Computed values

HSE06 hybrid DFT gives LiTlO in R-3m a computed smallest direct gap of 2.04 eV. HSE06 hybrid DFT predicts that BaCa2Bi2 in Pnma has a computed smallest direct gap of 0.28 eV. HSE06 hybrid DFT predicts that Rb4HgP2 in R-3m has a computed smallest direct gap of 1.61 eV. HSE06 hybrid DFT predicts that Li2HgSiTe4 in I-4 has a computed smallest direct gap of 2.45 eV. HSE06 hybrid DFT predicts that RbAsF6 in R-3 has a computed smallest direct gap of 8.34 eV. HSE06 hybrid DFT gives BaSn2P2 in P42mc a computed smallest direct gap of 1.64 eV. r2SCAN meta-GGA gives B2O3 in I-43d a computed smallest direct gap of 8.65 eV. r2SCAN meta-GGA predicts that Li2BeGeO4 in Pmn21 has a computed smallest direct gap of 4.84 eV. r2SCAN+rVV10 predicts that ScI3Cl6 in R-3 has a computed smallest direct gap of 2.03 eV. HSE06 hybrid DFT predicts that K2AgAsCl6 in I4/m has a computed smallest direct gap of 3.42 eV. HSE06 hybrid DFT predicts that PdCl3 in Immm has a computed smallest direct gap of 0.31 eV. HSE06 hybrid DFT gives Cs4NaBiSe in R3m a computed smallest direct gap of 0.95 eV and a density ρ of 4.12 g/cm^3. HSE06 hybrid DFT gives Cs2CuPdI5 in Pmm2 a computed smallest direct gap of 1.46 eV. HSE06 hybrid DFT predicts that Ga2PSCl in Pmn21 has a computed smallest direct gap of 3.15 eV. HSE06 hybrid DFT gives La2O2Se in P-3m1 a computed smallest direct gap of 3.62 eV. HSE06 hybrid DFT gives Ga2GeO5 in C2/m a computed smallest direct gap of 4.65 eV. HSE06 hybrid DFT gives NaAgBi2S4 in C2 a computed smallest direct gap of 2.02 eV. HSE06 hybrid DFT predicts that BaLaGaO4 in I4mm has a computed smallest direct gap of 4.60 eV. HSE06 hybrid DFT gives Hg3(SO4)S2 in Cm a computed smallest direct gap of 3.40 eV. HSE06 hybrid DFT predicts that KTlAl2Te4 in Cc has a computed smallest direct gap of 2.40 eV and a bandgap calculated with spin–orbit coupling (SOC) of 2.09 eV. HSE06 hybrid DFT gives HgTeO4 in P2/c a computed smallest direct gap of 2.88 eV. r2SCAN+rVV10 gives SiSbH in Cmc21 a computed smallest direct gap of 1.97 eV. HSE06 hybrid DFT predicts that Ba2CaF6 in P-62m has a computed smallest direct gap of 8.14 eV. HSE06 hybrid DFT predicts that BiAsO4 in I41/amd has a computed smallest direct gap of 4.81 eV.